First-principles data

Zn on Si's site in IrSi (space group Pnma) (rich limits set by the pure elements or spontaneous vacancies, ignoring other compounds) was studied in optB86b-vdW on r²SCAN geometries (remark: not checked against measurements), where its defect formation energy of dissolved Zn, Ir-rich chemical potentials, bulk Zn reference equals 0.30 eV and its defect formation energy of dissolved Zn, Si-rich chemical potentials, bulk Zn reference equals 1.60 eV.
Within RPBE on r²SCAN geometries, a Be_Al center in AuAl2 (space group Fm-3m) (remark: not checked against measurements) is found to have a dissolution energy of Be with elemental bulk Be and Al as reference states of 0.85 eV.
interstitially incorporated Nb in amorphous Si3N4 (charge q = +2, E_F − E_VBM = E_g/2, mean of the per-cell minimum-energy sites) was studied in r²SCAN+rVV10 on r²SCAN geometries (remark: not checked against measurements; a learned potential made the glass; the guest binds to a flaw of the glass in some cells), where its solution energy relative to bulk Nb equals 1.58 eV and its E_sol (ref. free Nb atom) equals -5.18 eV.
Within HSE06 on r²SCAN geometries, an extra W atom in amorphous Zr2Al2O7 (charge +4, Fermi level at mid-gap, mean over cells' lowest sites) (remark: not checked against measurements; a learned potential made the glass) is found to have an E_sol (ref. free W atom) of -6.77 eV.
Bi on Si's site in CoSi2 (space group Fm-3m) was studied in PBEsol on r²SCAN geometries (remark: not checked against measurements), where its dissolution energy of Bi with elemental bulk Bi and Si as reference states equals 3.32 eV.
Interstitial Be in Ni3Si (space group Pm-3m) was studied in r2SCAN meta-GGA (remark: not checked against measurements), where its solution energy of Be relative to bulk Be equals 2.36 eV.
Within r2SCAN meta-GGA, an extra Mg atom in amorphous CaMgSi2O6 (charge +2, Fermi level at mid-gap, mean over cells' lowest sites) (remark: not checked against measurements; a learned potential made the glass) is found to have a solution energy relative to bulk Mg of -2.62 eV and an E_sol (ref. free Mg atom) of -4.33 eV.
Within RPBE on r²SCAN geometries, a Zn_Ti center in TiSi2 (space group Cmcm) (rich limits from the elemental reference phases or the onset of spontaneous vacancy formation, neglecting secondary compound phases) (remark: not checked against measurements) is found to have a defect formation energy of dissolved Zn, Ti-rich chemical potentials, bulk Zn reference of 3.72 eV and a defect formation energy of dissolved Zn, Si-rich chemical potentials, bulk Zn reference of 2.34 eV.
Within r2SCAN meta-GGA, a Ge_Mo center in Mo2C (space group Pbcn) (rich limits from the elemental reference phases or the onset of spontaneous vacancy formation, neglecting secondary compound phases) (remark: not checked against measurements) is found to have a defect formation energy of dissolved Ge, Mo-rich chemical potentials, bulk Ge reference of 2.97 eV and a defect formation energy of dissolved Ge, C-rich chemical potentials, bulk Ge reference of 2.71 eV.
An O_i center in PtAl2 (space group Fm-3m) (O at its most stable position, relative to O2 gas) was studied in PBEsol on rescaled r²SCAN geometries (remark: not checked against measurements; the lowest interstitial has a host atom off its site, which may take a high barrier to reach; in the undisturbed crystal it would dissolve less, bind to vacancies more strongly and perhaps move faster), where its energy of solution ΔE_sol (ZPE not included) equals -2.28 eV and its zero-point-corrected dissolution energy (zero-point term from r²SCAN) equals -2.26 eV.
An Ag_Zr center in ZrB2 (space group P6/mmm) (rich limits from the elemental reference phases or the onset of spontaneous vacancy formation, neglecting secondary compound phases) was studied in RPBE on r²SCAN geometries (remark: not checked against measurements; may not be converged with the cell's size), where its defect formation energy of dissolved Ag, Zr-rich chemical potentials, bulk Ag reference equals 5.72 eV and its defect formation energy of dissolved Ag, B-rich chemical potentials, bulk Ag reference equals 2.73 eV.
Within PBEsol on r²SCAN geometries, a Re_i center in Ti2AlN (space group P6_3/mmc) (remark: not checked against measurements) is found to have a solution energy of Re relative to bulk Re of 2.92 eV.
O trapped at a vacancy of V in VC (space group Fm-3m) (O next to 5 V, host C displaced off the lattice sites, including the vacancy's formation, O taken from H2O with release of H2, removed V referred to the pure element) was studied in r²SCAN+rVV10 on rescaled r²SCAN geometries (remark: not checked against measurements; run without spin, though r2SCAN would give the crystal moments), where its energy of solution ΔE_sol (ZPE not included) equals 3.56 eV and its zero-point-corrected dissolution energy (zero-point term from r²SCAN) equals 3.33 eV.
an extra Cu atom in amorphous Ti37Al27C36 (relaxed from the largest voids, mean over sites) was studied in RPBE on r²SCAN geometries (remark: not checked against measurements; a learned potential made the glass; an estimate, as the glass settled further at some sites), where its solution energy relative to bulk Cu equals 0.01 eV.
Within PBEsol on r²SCAN geometries, a Rh_i center in TiAlN2 (space group I4_1/amd) (alloy with ordered site occupancies) (remark: not checked against measurements) is found to have a solution energy of Rh relative to bulk Rh of 8.27 eV.
Within PBEsol on r²SCAN geometries, a Rh_C center in TaC (space group Fm-3m) (remark: not checked against measurements) is found to have a heat of solution of rhodium (references: bulk Rh, diamond-phase carbon) of 4.09 eV.
Ni on Al's site in V2AlC (space group P63/mmc) was studied in PBEsol on r²SCAN geometries (remark: not checked against measurements), where its dissolution energy of Ni with elemental bulk Ni and Al as reference states equals 0.76 eV.
Within HSE06 on r²SCAN geometries, interstitially incorporated Ir in amorphous ZrSiO4 (q = 0, ensemble mean over amorphous models, lowest-energy site in each) (remark: not checked against measurements; a learned potential made the glass) is found to have an E_sol (ref. free Ir atom) of -2.91 eV.
One Ar atom in amorphous-phase Y2O3 (lowest-energy interstitial site of one cell, centre 1.04 Å from the nearest pristine host atom, shortest contact with the host Ar···O 2.84 Å) was studied in r²SCAN+rVV10 (remark: not checked against measurements; a learned potential made the glass; bonds of the glass change), where its incorporation energy relative to the isolated gas species (negative if bound) equals 0.53 eV and its zero-point energy (ZPE) contribution to the energy of solution equals 0.03 eV.
Within PBE0-D3(BJ) on r²SCAN+rVV10 geometries, one H2O molecule in amorphous Nb2O5 (at one cell's lowest site, centred 2.37 Å from the nearest atom of the undisturbed glass, closest contact H to O 1.82 Å) (remark: not checked against measurements; a learned potential made the glass; for the intact gas, which may also react with the glass) is found to have an incorporation energy relative to the isolated gas species (negative if bound) of -0.77 eV.
Within r2SCAN meta-GGA, an extra Hf atom in hydrogenated amorphous silicon nitride (SiN:H) with 20% H (charge 0, mean over cells' lowest sites) (remark: not checked against measurements; the glass is a bond-switching model; the glass settled further in some cells) is found to have a solution energy relative to bulk Hf of -0.91 eV and an E_sol (ref. free Hf atom) of -7.27 eV.
The bound Cl–vacancy pair, with the vacancy on the Hf site, in HfC (space group Fm-3m) (Cl in a Hf vacancy surrounded by 5 Hf and 5 C, C host atoms displaced from ideal sites, vacancy creation included, Cl supplied by HCl decomposition to H2, removed Hf to pure Hf) was studied in PBEsol on rescaled r²SCAN geometries (remark: not checked against measurements), where its energy of solution ΔE_sol (ZPE not included) equals 7.88 eV and its zero-point-corrected dissolution energy (zero-point term from r²SCAN) equals 7.89 eV.
I trapped at a vacancy of O in IrO2 (space group P42/mnm) (I next to 4 Ir and 6 O, including the vacancy's formation, I taken from I2 gas, removed O referred to the pure element) was studied in r2SCAN meta-GGA (remark: not checked against measurements), where its energy of solution ΔE_sol (ZPE not included) equals 7.48 eV and its heat of solution with zero-point correction equals 7.51 eV.
Within r2SCAN meta-GGA, Cl trapped at a vacancy of Al in TiAl (space group P4/mmm) (Cl next to 4 Ti and 4 Al, including the vacancy's formation, Cl taken from HCl with release of H2, removed Al referred to the pure element) (remark: not checked against measurements; run without spin, though r2SCAN would give the crystal moments) is found to have an energy of solution ΔE_sol (ZPE not included) of 2.66 eV and a heat of solution with zero-point correction of 2.65 eV.